Calculated properties

formula; symmetry; theory; remark; electron effective mass [m₀]
In₆Si₅; R-3c, No. 167; r2SCAN meta-GGA; doubtful: the gap is so narrow that the bands may be inverted; 0.05
CaPbHf₂O₆; Imm2, No. 44; DFT (PBEsol); -; 0.52
In4AlN5; I-4m2; r2SCAN meta-GGA; -; 0.06
In₂GaAl₂Sb₅; R3m, No. 160; r²SCAN+D3(BJ)-ATM; doubtful: the gap is so narrow that the bands may be inverted; 0.05
BaSnWO₆; P312, No. 149; DFT-LDA; -; 0.64
KNa2Au3P2; R-3m; AM05; -; 0.24
La₂Sc₃In₂N₇; R3m, No. 160; r²SCAN+D3(BJ)+SOC; -; 0.49
NaBZrO4; I-4; LDA+U; -; 0.69
BaAl₂Se₂Te₂; Cccm, No. 66; DFT (PBEsol); -; 0.40
B₂NP; I-42d, No. 122; GFN1-xTB (tight binding); -; 0.69
In2AsPSe8; P1; vdW-DF-cx; doubtful: the gap is so narrow that the bands may be inverted; 0.44
Sn4SSeTe2; Pm; r²SCAN+rVV10; -; 0.23